{"compound": "monoclinic Fe2AgS3", "space_group": "P2_1/c", "method": "DFT-HSE06", "net magnetic moment μ [μB per atom]": 1.0}
{"compound": "monoclinic ordered W0.2Mo0.8S2", "space_group": "Cm", "system": "free-standing 2D crystal, 1 layer", "method": "r2SCAN+D3(BJ)", "mean nearest-neighbour distance [angstrom]": 2.401, "geometric thickness (center to center of the outermost atoms) [angstrom]": 3.116, "cell length a [angstrom]": 3.172, "b-axis length [angstrom]": 27.47}
{"compound": "monoclinic Mo2SSe2Te", "space_group": "Cm", "system": "free-standing 2D crystal, 1 layer", "method": "HSE06+D3", "mean nearest-neighbour distance [angstrom]": 2.474, "geometric thickness (center to center of the outermost atoms) [angstrom]": 3.572, "cell length a [angstrom]": 3.288, "b-axis length [angstrom]": 5.666}
{"compound": "orthorhombic SnPtO4(100) surface", "space_group": "Cmmm", "system": "13.1 Å film", "method": "rSCAN", "remark": "doubtful: it includes the strain energy of another functional's geometry", "surface energy per unit area [J m⁻²]": 1.7}
{"compound": "rhombohedral Ca2Rh3P", "space_group": "R-3m", "method": "r2SCAN+SOC", "near-Fermi-level density of states (DOS, window half-width ≈ 0.4 eV) [states/eV per atom]": 0.470}
{"compound": "hexagonal HfPdGa", "space_group": "P-62c", "method": "DFT-PBEsol", "near-Fermi-level density of states (DOS, window half-width ≈ 0.4 eV) [states/eV per atom]": 0.433}
{"compound": "orthorhombic Cu2SnGeO6", "space_group": "Pmm2", "method": "PBEsol+SOC", "computed bandgap [eV]": 0.0}
{"compound": "tetragonal CaHf4Zn5(101) surface", "space_group": "P4/mmm", "system": "13.0 Å film", "method": "DFT-PBEsol", "E_vac − E_F [eV]": 3.9}